DFT results

- LiRuAl2 [Fm-3m, cubic]: r2SCAN, from the optical spectrum intraband plasma frequency 6.59 eV
- In4Sn [P3m1, trigonal], wavelength: 633, thickness: 10: PBEsol, from the optical spectrum intraband plasma frequency 8.58 eV
- Mg2Hg [I41/amd]: r2SCAN, from the optical spectrum intraband plasma frequency 7.18 eV
- Nb2In7C [R-3m, rhombohedral], wavelength: 633, thickness: 10: PBEsol, from the optical spectrum intraband plasma frequency 5.04 eV
- CaSn [Cmmm, orthorhombic], wavelength: 555, thickness: 10: PBEsol, from the optical spectrum intraband plasma frequency 5.20 eV
- Y3Os8B6 [Fmmm]: r2SCAN+rVV10, from the optical spectrum intraband plasma frequency 3.05 eV
- KAuCd4As2 [R-3m, rhombohedral], wavelength: 633, thickness: 10: r2SCAN, from the optical spectrum intraband plasma frequency 3.64 eV
- Cu16Si11O24 [P-4], wavelength: 633, thickness: 10: r2SCAN, from the optical spectrum intraband plasma frequency 2.14 eV
- ordered Mg0.8Zn0.2PtGe [Pnma, orthorhombic]: r2SCAN, from the optical spectrum intraband plasma frequency 3.88 eV
- Li2PtSn [F-43m, cubic], wavelength: 633, thickness: 10: PBEsol, from the optical spectrum intraband plasma frequency 7.23 eV
- Ag2I3Br4 [R-3m, rhombohedral], wavelength: 288, thickness: 10: r2SCAN, from the optical spectrum intraband plasma frequency 1.56 eV
- YCo2B2 [I4/mmm]: r2SCAN+rVV10, from the optical spectrum intraband plasma frequency 4.38 eV
- Mg5Ga2Sn [P4/mmm, tetragonal]: r2SCAN, from the optical spectrum intraband plasma frequency 7.77 eV
- Hf3CTe [Cmcm]: r2SCAN, from the optical spectrum intraband plasma frequency 2.63 eV
- Li7Zn5Ge3 [P-43m, cubic], wavelength: 633, thickness: 10: PBEsol, from the optical spectrum intraband plasma frequency 4.85 eV
- W2NiB2 [Immm]: r2SCAN, from the optical spectrum intraband plasma frequency 3.51 eV
- HfBO [P-3m1, trigonal]: r2SCAN+rVV10, from the optical spectrum intraband plasma frequency 2.99 eV
- TaHg2In3Se2 [P-6m2, hexagonal]: r2SCAN+rVV10, from the optical spectrum intraband plasma frequency 4.49 eV
- NbW2Al [P42/mmc, tetragonal], wavelength: 633, thickness: 10: PBEsol, from the optical spectrum intraband plasma frequency 2.90 eV
- LuNiP [I41md, tetragonal]: r2SCAN, from the optical spectrum intraband plasma frequency 4.04 eV
- MgZn2-type CaCd2: r2SCAN, from the optical spectrum intraband plasma frequency 4.31 eV
- La4Ac2B2N7 [C2/m, monoclinic], wavelength: 633, thickness: 10: r2SCAN+rVV10, from the optical spectrum intraband plasma frequency 1.40 eV
- Mg2Pt [P4/nmm, tetragonal]: r2SCAN, from the optical spectrum intraband plasma frequency 6.13 eV
- Li17Nb3Rh2Te8 [P4/nmm, tetragonal], wavelength: 633, thickness: 10: PBEsol, from the optical spectrum intraband plasma frequency 1.43 eV